Simulation summary

1. Sc8C3N (R-3m, no. 166), neutral vacancy on the scandium sublattice (next to 2 C and 1 N), 24 atoms per supercell, pure elements as reference: PET-MAD-S 1.6 (machine-learned potential) formation energy 3.42 eV
2. YScIn2N4 (P2/m), neutral In vacancy (site 1 of 2), 32-atom cell, from the pure elements: r2SCAN formation energy 5.74 eV
3. Ga6PAs2Sb3 (P3m1), neutral Sb-on-As antisite (site 1 of 2), 36-atom cell, from the pure elements: PBEsol formation energy 0.33 eV
4. K5PdO2Br (P4/mmm, no. 123), neutral antisite bromine on the palladium sublattice, 36 atoms per supercell, pure elements as reference: HSE06 (remark: doubtful: it includes the strain energy of another functional's geometry) formation energy 0.53 eV
5. LiGaI4 (I-4, no. 82), neutral vacancy on the gallium sublattice, 48 atoms per supercell, pure elements as reference: HSE06 (remark: doubtful: it includes the strain energy of another functional's geometry) formation energy 3.95 eV
6. HfZr5NbN7 (R3m, no. 160), neutral vacancy on the zirconium sublattice (site 2 of 5), 42 atoms per supercell, pure elements as reference: TM (remark: doubtful: it includes the strain energy of another functional's geometry) formation energy 3.16 eV
7. MgPd4Zn3 (P4/mmm), neutral Mg vacancy, 32-atom cell, from the pure elements: r2SCAN formation energy 2.05 eV
8. Zn6S2Se3Te (P-4m2), neutral S vacancy, 24-atom cell, from the pure elements: r2SCAN formation energy 3.74 eV
9. HfTeHI (R3m, no. 160), neutral vacancy on the iodine sublattice, 28 atoms per supercell, pure elements as reference: rVV10 formation energy 2.86 eV
10. Mg3RhAg (Cmcm, no. 63), neutral vacancy on the magnesium sublattice (next to 2 Ag, 9 Mg and 3 Rh), 30 atoms per supercell, pure elements as reference: SCAN+rVV10 (remark: doubtful: it includes the strain energy of another functional's geometry) formation energy 2.07 eV
11. CaPtP (Pmc21, no. 26), neutral vacancy on the phosphorus sublattice (site 2 of 2), 24 atoms per supercell, pure elements as reference: LDA (remark: doubtful: it includes the strain energy of another functional's geometry) formation energy 3.35 eV
12. ordered Hf0.5Ti0.5Cr2 (F-43m, no. 216), neutral antisite chromium on the titanium sublattice, 24 atoms per supercell, pure elements as reference: MACE-MPA-0 (machine-learned potential) formation energy 1.27 eV
13. Au4Ag3Bi (Pmma, no. 51), neutral antisite gold on the silver sublattice (site 1 of 3), 32 atoms per supercell, pure elements as reference: r2SCAN formation energy 0.10 eV
14. Sn3Se4 (R-3m, no. 166), neutral vacancy on the selenium sublattice (6-fold site), supercell size: 28 atoms, chemical potential limit: Se-rich: r2SCAN+rVV10 formation energy 1.34 eV
15. TiAuAl2 (P4/mmm, no. 123), neutral vacancy on the gold sublattice, 32 atoms per supercell, pure elements as reference: r2SCAN formation energy 2.67 eV
16. Sr3NbAl2O9 (P-3m1, no. 164), neutral antisite niobium on the aluminum sublattice, 45 atoms per supercell, pure elements as reference: r2SCAN-L (remark: doubtful: it includes the strain energy of another functional's geometry) formation energy -3.24 eV